Calculated properties

- TaBiO<sub>2</sub>Se<sub>2</sub> [Cmmm, orthorhombic]: BLYP electronic DOS in a window of about ±0.2 eV centered on the Fermi energy 0.370 states/eV per atom
- ReMoS<sub>4</sub> [P-6m2, hexagonal], at 6 GPa: DFT-LDA electronic DOS in a window of about ±0.2 eV centered on the Fermi energy 0.464 states/eV per atom
- Ta2W2CN3 [Cm], on the lattice of Ta2Nb2CN3: DFT-LDA electronic DOS in a window of about ±0.2 eV centered on the Fermi energy 0.448 states/eV per atom
- MoWO5 [I4mm], at 9 GPa: r2SCAN+SOC electronic DOS in a window of about ±0.2 eV centered on the Fermi energy 0.369 states/eV per atom
- Ta<sub>2</sub>VCN<sub>2</sub> [P3m1, trigonal]: DFT-LDA electronic DOS in a window of about ±0.2 eV centered on the Fermi energy 0.470 states/eV per atom
- GeSiCSn [R3m, rhombohedral]: DFT-LDA electronic DOS in a window of about ±0.2 eV centered on the Fermi energy 0.366 states/eV per atom, average Fermi velocity 8.826 10⁵ m/s
- CaBe2Ge2-type Ni<sub>2</sub>ThP<sub>2</sub>: DFT (PBEsol) electronic DOS in a window of about ±0.2 eV centered on the Fermi energy 0.452 states/eV per atom, isotropic shear modulus μ (Hill approximation) 80.08 GPa, modulus of elasticity (Hill average) 209.0 GPa, second-order elastic constant C<sub>11</sub> 264.9 GPa, second-order elastic constant C<sub>12</sub> 131.0 GPa, second-order elastic constant C<sub>13</sub> 133.9 GPa
- δ-TiN, -0.8% uniaxial strain along [111]: DFT-LDA electronic DOS in a window of about ±0.2 eV centered on the Fermi energy 0.392 states/eV per atom, average Fermi velocity 7.453 10⁵ m/s, ΔE vs. the undeformed cell 0.828 meV atom⁻¹, uniaxial tensile stress (negative in compression) -3.672 GPa
- Ru2Ni [P4/nmm]: r2SCAN meta-GGA electronic DOS in a window of about ±0.2 eV centered on the Fermi energy 1.217 states/eV per atom
- WPbS<sub>2</sub>Se<sub>2</sub> [P2/m, monoclinic], -0.8% uniaxial strain along [001]: rev-vdW-DF2 (remark: doubtful) electronic DOS in a window of about ±0.2 eV centered on the Fermi energy 0.335 states/eV per atom
- InBSb<sub>2</sub> [P-4m2, tetragonal]: DFT (PBEsol) (remark: doubtful) electronic DOS in a window of about ±0.2 eV centered on the Fermi energy 0.129 states/eV per atom
- CuSiP<sub>2</sub> [I-42d, tetragonal]: DFT (PBE) electronic DOS in a window of about ±0.2 eV centered on the Fermi energy 0.564 states/eV per atom
- Re<sub>3</sub>B [Cmcm, orthorhombic], -1.5% biaxial strain in the (001) plane: DFT (PBEsol) electronic DOS in a window of about ±0.2 eV centered on the Fermi energy 0.556 states/eV per atom, ΔE vs. the undeformed cell 10.49 meV atom⁻¹, average in-plane normal stress (+ tensile, − compressive) -9.297 GPa
- Ga<sub>2</sub>Se<sub>3</sub> [R-3m, rhombohedral]: vdW-DF-C09 electronic DOS in a window of about ±0.2 eV centered on the Fermi energy 0.188 states/eV per atom
- rock-salt SiC: DFT (PBEsol) electronic DOS in a window of about ±0.2 eV centered on the Fermi energy 0.146 states/eV per atom, relative energy E<sub>rel</sub> vs. the P63mc (form 1) polymorph 661.0 meV atom⁻¹
- InAu [Pm-3m, cubic]: PBE+D3 electronic DOS in a window of about ±0.2 eV centered on the Fermi energy 0.436 states/eV per atom, structural energy difference relative to the P4/mmm form -4.95 meV atom⁻¹